Li2La2Si2Ge in Cmc21 was studied in HSE06 hybrid DFT (remark: doubtful: it includes the strain energy of another functional's geometry), where its energy of mixing from Li2La2Ge3 and Li2La2Si3 in the Cmcm structure equals 17.98 meV/atom.